Task: estimate the r²SCAN+DMFT at 600 K, paramagnetic result for NiCrO4 in Cmcm (double counting: following, bands: r2scan, kelvin: 600).
Answer: PM-phase electronic gap within DMFT 2.1 eV, largest long-lived local moment of the paramagnet along a single axis from dynamical mean-field theory 1.80 μ_B and max. local √⟨m_z²⟩ (DMFT) 1.86 μ_B

Task: estimate the PBEsol+DMFT at 600 K, paramagnetic result for Li2FeO3 in C2/m, No. 12 (double counting: following, bands: pbesol, kelvin: 600).
Answer: PM-phase electronic gap within DMFT 0.8 eV, largest long-lived local moment of the paramagnet along a single axis from dynamical mean-field theory 3.80 μ_B and max. local √⟨m_z²⟩ (DMFT) 3.92 μ_B